Calculated properties

Compound; Symmetry; Case; Method; Remark; Result; measured
La4MgOS6; P63mc; -; PBE; -; cell volume per atom 23 Å^3/atom; -
Ca2Cu3O4Cl2; I4/mmm; -; SevenNet-0 (machine-learned potential); -; cell volume per atom 16 Å^3/atom; -
ordered Ge0.125Si0.875C; P3m1; -; GFN1-xTB (tight binding); -; direction-averaged hole mass mh (harmonic mean) 0.996 m0; -
Cu2InScO4; P-3m1; -; PBE; -; "shear modulus (VRH average) 40.89 GPa; Hill-averaged Young's modulus 110.9 GPa; second-order elastic constant C11 182.8 GPa; second-order elastic constant C12 66.88 GPa; second-order elastic constant C13 94.74 GPa"; -
Ti3Ta5C4; P3m1; -2% biaxial strain in the (0001) plane; r2SCAN; -; "D(E) averaged from about 0.4 eV below to about 0.4 eV above EF 0.577 states/eV per atom; strain energy 17.42 meV atom⁻¹; average in-plane stress (σxx + σyy)/2 (tensile > 0) -10.77 GPa"; -
Pb2TiRuO6; P4/mmm; -; LDA; -; "D(E) averaged from about 0.2 eV below to about 0.2 eV above EF 0.369 states/eV per atom; shear modulus (VRH average) 90.02 GPa; Hill-averaged Young's modulus 237.0 GPa; second-order elastic constant C11 318.6 GPa; second-order elastic constant C12 160.8 GPa; second-order elastic constant C13 151.1 GPa"; -
Ag3Sb; Pmm2; under uniaxial strain of +1.6% in the [100] direction; LAK; -; "D(E) averaged from about 0.2 eV below to about 0.2 eV above EF 0.277 states/eV per atom; Fermi-surface average of vF 9.136 10⁵ m/s"; -
WS2; -; isolated sheet; PBE; -; work function 5.6 eV; -
CuZnO2; P3m1; -; PBEsol; -; cell volume per atom 11 Å^3/atom; -
WNbS4; P-6m2; -; rev-vdW-DF2; -; formation energy per atom -1.1 eV atom⁻¹; -
rhombohedral LaAlO3; -; under biaxial strain of +3% in the (11-20) plane; LDA; -; calculated lowest direct bandgap 3.328 eV; unstrained LaAlO3 (perovskite, R-3c): band gap = 5.6 eV
Ba3ZrTi2O9; Cmm2; pressure: 2.5 GPa; rigid-ion Morse (force field); doubtful; cell volume per atom 13 Å^3/atom; -